compound	space group	case	theory	remark	result
orthorhombic Be1 Cd1 O6 Si2	C222	-	r²SCAN, of the electrons alone, at long wavelengths	-	refraction index 1.631; Δn 0.074
tetragonal Ba3 Hf1 O5	P4/mmm	-	HSE06 hybrid DFT	-	calculated bandgap 4.07 eV
monoclinic Li3 O2 P1 S2	P2_1/c	gap: G0W0	the Bethe-Salpeter equation (on r²SCAN's bands)	-	E_b^BSE (lowest singlet exciton) 1.127 eV; energy offset ΔE of the lowest optically bright exciton from the lowest singlet state 48 meV; splitting between the lowest singlet and the first non-dark singlet 19 meV; total oscillator strength f_tot of the first bright exciton 0.17 per nm³; oscillator strength of the first bright exciton along its strongest polarization direction 0.5 per nm³; exciton singlet–triplet splitting 531.9 meV
Zn4SbPI2	P21	-	r²SCAN+rVV10	-	V/N 27.8 Å^3/atom
Li3Zn3Sb2As	Imm2	-	a calculation of effective masses (r²SCAN on HSE06's structure, without spin-orbit coupling)	-	avg. m_h* 0.25 m0; electron effective mass for density of states calculations 0.10 m0; minimum directional electron effective mass 0.10 m0; heaviest principal electron mass 0.11 m0; interband spacing to the next-higher band at the electron band edge 1.06 eV; m*_DOS,h 0.45 m0
Li3Ge2	P4/mbm	-	GGA-PBEsol	-	E_f -0.29 eV atom⁻¹
NbRuAs	P63mc	-	r2SCAN meta-GGA	-	ρ 9.17 g cm⁻³; formation energy ΔE_cp relative to the most competing phases 195 meV per atom; cohesive energy 5.61 eV atom⁻¹; total DOS at the Fermi energy 0.12 per eV per atom
LiPd2CuH	P3m1	-	r2SCAN meta-GGA	-	V/N 11.5 Å^3/atom
ThCr2Si2-type LuIr2Si2	-	-	r2SCAN meta-GGA	-	net magnetic moment μ 0.00 μ_B/atom
hexagonal As1 B1 Nb2	P6_3/mmc	-	GGA-PBEsol	-	V/N 14.6 Å^3/atom
monoclinic Ca3 Ga2 N4	C2/c	-	r2SCAN meta-GGA	-	E_f -0.93 eV atom⁻¹
cubic Al1 Be1 Li1 Pd1	F-43m	-	GGA-PBE	-	V/N 12.7 Å^3/atom
orthorhombic Br1 Cl2 Li2 Na1	Cmc2_1	-	r2SCAN meta-GGA	-	ρ 2.16 g cm⁻³; formation energy ΔE_cp relative to the most competing phases 31 meV per atom; cohesive energy 3.31 eV atom⁻¹
cubic Cs1 F6 K1 Zr1	F-43m	-	r2SCAN meta-GGA	-	ion-clamped dielectric constant (r²SCAN) 1.93
BaAl2O(BO3)2	R32	-	a calculation of effective masses (r²SCAN on HSE06's structure, without spin-orbit coupling)	-	avg. m_h* 7.89 m0; electron effective mass for density of states calculations 0.54 m0; minimum directional electron effective mass 0.52 m0; heaviest principal electron mass 0.56 m0; interband spacing to the next-higher band at the electron band edge 1.61 eV; m*_DOS,h 17.97 m0
monoclinic F3 H2 N1 Zn2	P2_1/m	-	r²SCAN+rVV10	without LO-TO splitting	maximum zone-center phonon frequency (no LO-TO splitting) 3531 1/cm